{"compound": "ordered Cd0.25Hg0.75Se", "space_group": "P-43m, no. 215", "system": "-0.5% isotropic strain within the (001) plane", "method": "r2SCAN", "crystal density [g/cc]": 7.263, "mean nearest-neighbour distance [Å]": 2.667, "shortest Se nearest-neighbour distance [Å]": 2.660, "maximum first-shell Se–neighbour separation r_max [Å]": 2.679, "out-of-plane strain normal to (001) [%]": 0.784}